Calculated properties

Al6BP7 [#160], neutral interstitial P, 42-atom supercell, elemental reference states | PET-OMat-S (machine-learned potential) | E_form 0.1 eV
Cd5ZnSe5Te [P3], neutral Te-on-Cd antisite (site 3 of 3), 36-atom cell, from the pure elements | LDA (remark: doubtful: it includes the strain energy of another functional's geometry) | E_form 2.3 eV
SrMgRh4 [#216], neutral vacant Rh site, 24-atom supercell, elemental reference states | PBEsol | E_form 1.1 eV
In5GaNAs5 [#1], neutral vacant In site (site 3 of 5), 24-atom supercell, elemental reference states | AM05 (remark: doubtful: it includes the strain energy of another functional's geometry) | E_form 2.7 eV
Sr2Rh3PtGa4 [#115], neutral vacant Ga site (site 2 of 3), 30-atom supercell, elemental reference states | PBEsol | E_form 2.2 eV
TiPtAuCu [#119], neutral vacant Au site, 32-atom supercell, elemental reference states | SG4 (remark: doubtful: it includes the strain energy of another functional's geometry) | E_form 1.9 eV
Zr5TaSi4 [#83], neutral vacant Si site, 30-atom supercell, elemental reference states | MACE-MPA-0 (machine-learned potential) | E_form 3.3 eV
AlSbSe4 [#12], neutral vacant Sb site, 36-atom supercell, elemental reference states | r2SCAN+D3(BJ)-ATM (remark: doubtful: it includes the strain energy of another functional's geometry) | E_form 3.0 eV